Simulation summary

## 4H-SiC (space group P63mc), Mg on Si's site next to interstitial H, 4H polytype, charge +1, spin 1, on the quasi-cubic site of Si, about Cs symmetry
PBEsol on HSE06 geometries results
remark: such values missed their lab check; not corrected for spin contamination; values under 150 MHz may be the supercell's
zero-field splitting D (spin-spin part only): 1038 MHz
size of the zero-field splitting E (spin-spin part only): 81 MHz